Simulation summary

InGaO<sub>3</sub> in Cm
functional: GGA-PBEsol
lattice constant a: 12.20 Å
lattice constant b: 3.177 Å
lattice constant c: 6.423 Å
density: 6.458 g/cm³
mean distance to the nearest neighbour: 1.954 Å
β of the conventional cell: 106.1 °

MgRuSn4 in I4/mcm
functional: r²SCAN
formation energy: -0.18 eV/atom